First-principles data

r2SCAN run on ReO3 (space group P6/mmm), (10-10) surface, 15.4 Å film finished: mean distance to the nearest neighbour = 1.955 Å, distance between the film's outermost nuclei = 14.48 Å, shortest distance between two atoms = 1.861 Å
r2SCAN run on Al4RhMg2Ge2 (space group C2/m, no. 12) finished: density of states within about 0.4 eV of the Fermi level = 0.192 states/eV per atom
HSE06 run on tungsten telluride, Se_Te in a sheet, Se doping level: 12.5% (remark: doubtful) finished: ionization energy = 5.09 eV
PBEsol run on Au2Ag3 (space group R-3m) (remark: without LO-TO splitting) finished: top optical phonon = 171 cm-1
HSE06 run on UPTe (space group I4/mmm), (100) surface, 4.0 Å film finished: net moment = 0.82 μB/atom
r2SCAN run on LaPd2Ga (space group R-3m) finished: density of states within about 0.4 eV of the Fermi level = 0.530 states/eV per atom
r2SCAN+rVV10 run on Al2CuPtTi2 (space group P-6m2, no. 187), Hf_Ti, 1 of 16 replaced (remark: doubtful: the cells may differ in a second way, such as a distortion that only some of them made, so their differences needn't come from the stated change) finished: substitution energy = -0.23 eV
PBEsol run on Co12Zr2P7 (space group P-6, no. 174) (remark: doubtful: the average over energy may be far from the value at the Fermi level itself, and can even change the other way) finished: spin polarisation near the Fermi level = -15.76 %
MS0 run on Sn3Zn6Ba2 (space group P31m, no. 157), La_Ba, 1 of 6 replaced finished: density of states within about 0.4 eV of the Fermi level = 0.252 states/eV per atom
LDA run on antimony(III) sulfide, S_Sb⁰ (site 2 of 2) in a sheet, S-rich limit, 30-atom supercell (remark: doubtful: it includes the strain energy of another functional's geometry) finished: defect formation energy = 1.28 eV
LDA run on Sc3InAl3N7 (space group Cm), neutral O interstitial, 42-atom cell, from the pure elements (remark: doubtful: it includes the strain energy of another functional's geometry) finished: defect formation energy = -0.76 eV
HSE06 run on Cr2SrKRbO8 (space group R3m, no. 160) (remark: doubtful: the cell and its end members may not have kept one structure) finished: energy of mixing from K2SrCr2O8 and Rb2SrCr2O8 in the R-3m structure = 2.399 meV/atom
MS-PBEl run on stannite copper zinc tin sulfide, Pb_Cu, 1 of 10 replaced (remark: doubtful: it includes the strain energy of another functional's geometry) finished: substitution energy = 1.44 eV
SevenNet-0 (machine-learned potential) run on Pd2V5Ti (space group P-4m2, no. 115), Mo_Ti, 1 of 4 replaced finished: substitution energy = 0.27 eV
r2SCAN run on MgZrPtPd (space group F-43m), (110) surface, 6.9 Å film finished: work function = 4.06 eV
r2SCAN run on Sc8TeSe7 (space group C2/m, no. 12) finished: density = 5.101 g/cm³, mean distance to the nearest neighbour = 2.714 Å, lattice constant a = 26.96 Å, lattice constant b = 3.856 Å, lattice constant c = 6.726 Å, β of the conventional cell = 104.4 °
PBEsol run on RbMo3Se3 (space group P63/m), (0001) surface, 6.7 Å film finished: surface energy = 0.95 J/m2
r2SCAN run on Cu3BiS4 (space group P-43m) finished: density of states within about 0.4 eV of the Fermi level = 0.590 states/eV per atom
HSEsol run on Au4CoRu4 (space group I4/mmm, no. 139) finished: density of states within about 0.4 eV of the Fermi level = 0.500 states/eV per atom, spin polarisation near the Fermi level = 6.25 %, largest spin moment on one atom = 2.507 μB
HSE06 run on RhYSb(110) slab (space group F-43m, no. 216), d_slab = 11.4 Å finished: computed band gap = 0.00 eV
PET-OMat-S (machine-learned potential) run on La3PSe2 (space group C2/m, no. 12) (remark: without LO-TO splitting) finished: top optical phonon = 254 cm-1
HSE06 run on B-Ta2O5 (space group C2/c), In substituting for Ta, 1 in 8 finished: computed widest gap near the Fermi level = 2.005 eV, computed gap between filled and empty levels = 1.942 eV, net spin moment of the cell = 2 μB, largest spin moment on one atom = 0.814 μB; vs expt.: undoped Ta2O5 (phase not stated): band gap = 4.0 eV (approximate)
r2SCAN run on titanium monoantimonide (space group P213, no. 198) finished: density of states within about 0.4 eV of the Fermi level = 0.558 states/eV per atom
mTASK run on SrSe3 (space group P-421m, no. 113) finished: onset of strong absorption (10 per μm) = 3.023 eV, reflectance at 589 nm = 22.02 %, refractive index at 589 nm = 2.768, extinction coefficient at 589 nm = 0.010, refractive index at 193 nm = 1.898, extinction coefficient at 193 nm = 1.149
HSE06 run on Ga2Zn2SrBa2(11-20) slab (space group R-3m, no. 166), d_slab = 9.0 Å (remark: doubtful: it includes the strain energy of another functional's geometry) finished: surface energy = 0.60 J/m2
HISS run on Nb3Ti7, thin film exposing the (100) face, thickness: approx. 13 Å, indexing: ordered cell, substitution: Ta for outermost Ti finished: computed band gap = 0.00 eV
N12-SX run on HfSn3S5Se3 (space group Pm), neutral Se-on-S antisite (site 5 of 5), 36-atom cell finished: computed widest gap near the Fermi level = 1.191 eV, computed gap between filled and empty levels = 1.191 eV
r2SCAN run on PtU(001) slab (space group Cmcm, no. 63), d_slab = 4.0 Å finished: density of states within about 0.2 eV of the Fermi level = 1.426 states/eV per atom, spin polarisation near the Fermi level = 50.80 %, largest spin moment on one atom = 2.713 μB
GW (G0W0@PBEsol) run on tetragonal barium titanium oxide, Sr_Ba, 1 of 8 replaced finished: computed widest gap near the Fermi level = 3.565 eV, computed gap between filled and empty levels = 3.565 eV; vs expt.: undoped BaTiO3 (tetragonal, P4mm): band gap = 3.3 eV
RS-DDH run on InBa3S4Cl (space group I4/mcm, no. 140), Cl_S⁰, 36-site supercell finished: computed widest gap near the Fermi level = 2.260 eV, computed gap between filled and empty levels = 1.597 eV, net spin moment of the cell = 1 μB, largest spin moment on one atom = 0.200 μB
PBEsol run on CuGePSe (space group R3m), (11-20) surface, 5.8 Å film finished: computed band gap = 0.00 eV
HSE06 run on MoSi2-type AlAu2(101) slab, d_slab = 6.2 Å (remark: doubtful: it includes the strain energy of another functional's geometry) finished: surface energy = 1.20 J/m2